First-principles data

* hexagonal La2O3, Si-H pair (Si(La)–H(i)), charge state +2: r²SCAN q_Bader(La) for one atom 3.3 Å from the defect center 2.11 e, q_Bader(O) for one atom 3.5 Å from the defect center -1.40 e, average Bader charge of 2 La atoms 3.6 Å from the defect center 2.12 e, average Bader charge of 2 O atoms 3.7 Å from the defect center -1.36 e, average Bader charge of 2 La atoms 3.9 Å from the defect center 2.10 e, average Bader charge of 2 La atoms 4.6 Å from the defect center 2.11 e
* an extra La atom in amorphous Zr41Si11N48, relaxed from the largest voids, mean over sites: r²SCAN (remark: a learned potential made the glass) q_Bader(La) at the energy minimum 1.57 e, Bader volume of La at its equilibrium site 21.3 Å3, magnetic moment of La at its equilibrium site 0 Bohr magnetons, first-neighbour distance of the La atom at its local energy minimum 2.38 angstrom
* La on W's site in amorphous W36Si14N50, mean over sites: r²SCAN (remark: a learned potential made the glass) q_Bader(La) 1.65 e, V_Bader(La) 18.1 Å3, local magnetic moment of La 0 Bohr magnetons, nearest-neighbour distance from La 2.28 angstrom